Calculated properties

A neutral single vacancy in copper (supercell size: 27 atoms, reference: pure elements) was studied in GGA-PBE (remark: doubtful: it includes the strain energy of another functional's geometry), where its E_f equals 0.7 eV. Experiment gives Cu (Fm-3m) a vacancy formation energy of 1.17 eV (monovacancy, trapping model analysis, positron annihilation).